[MN15-L] Rh3InPbS2 [R-3m]: density of electronic states g(E) within roughly 0.4 eV on either side of the Fermi level = 0.313 states/eV per atom